Al5Ti [C2/m, monoclinic] by PBE => theoretical band gap 0.00 eV
tetragonal GaMn3, uniaxial strain ε = +3% along [100] by PBEsol => net magnetic moment 0.39 μB/atom; vs measured: unstrained GaMn3 (D022, I4/mmm): saturation moment per atom = 0.26 μB
Ag2CuIn [P3m1, trigonal] by r2SCAN => density of states within about 0.4 eV of the Fermi level 0.288 states/eV per atom
OV [Pm-3m, cubic] by r2SCAN => Poisson's ratio (Hill average) 0.252, longitudinal speed of sound in a polycrystal 9.452 km/s, transverse speed of sound in a polycrystal 5.446 km/s, elastic Debye temperature 840.5 K; vs measured: OV (Fm-3m): Debye temperature = 614 K
BrO2Ta [P4_2/mmc, tetragonal], 4.5 GPa by PBE => lattice constant a 4.608 Å, lattice constant c 7.672 Å, density 5.971 g/cm³, mean distance to the nearest neighbour 2.111 Å, mean distance from the Br site to its 2 nearest neighbours 2.304 Å
MnO7RbV2 [P2/c, monoclinic] by PBE+U => theoretical gap between filled and empty bands at the mesh's k-points, which can be wider than the band gap (0 if under 0.1 eV) 0.86 eV
cristobalite-type BPO4 [I-4], +1% uniaxial strain along [100] by r2SCAN => energy relative to the unstrained cell 0.143 meV/atom, uniaxial stress, positive in tension 1.239 GPa
NbSi [Cmmm, orthorhombic] by PET-OMAD-S (machine-learned potential) => volume 15.5 Å³/atom